Calculated properties

V$_{2}$Ta$_{4}$C$_{3}$ (P3m1), neutral vacant vanadium site ($\mathrm{Va_{V}}$) (site 1 of 2), supercell size: 36 atoms, reference: pure elements by HSE (remark: doubtful: it includes the strain energy of another functional's geometry) → formation energy 5.14 eV
MoTi$_{2}$C$_{2}$Si (P$\bar{6}$m2), neutral titanium self-interstitial ($\mathrm{Ti_{i}}$), supercell size: 48 atoms, reference: pure elements by MACE-MPA-0 (machine-learned potential) → formation energy 0.43 eV